Compound  Space group  Case  Theory  Result  experiment
MnP-type CoP  -  (100) surface, 7.5 Å film  DFT (PBEsol)  density of electronic states g(E) within roughly 0.2 eV on either side of the Fermi level 0.621 states/eV per atom  -
Bi2O2Se  I4/mmm, tetragonal  (101) surface, 3.7 Å film  DFT (PBEsol)  ionization energy 5.14 eV  Bi2O2Se (I4/mmm): ionisation energy 5.1 eV (n-type, valence band level)
CHf  I4/mmm, tetragonal  N-for-C substitution (N_C), under +0.5% of biaxial strain in the (001) plane, 1 in 16  SevenNet-0 (machine-learned potential)  substitution energy -2.07 eV  -
WMoSe4  P-6m2  Sb substituting for Mo, under +2.4% of biaxial strain in the (0001) plane, 1 in 4  PET-OMat-S+D3(BJ) (machine-learned potential)  substitution energy 4.08 eV  -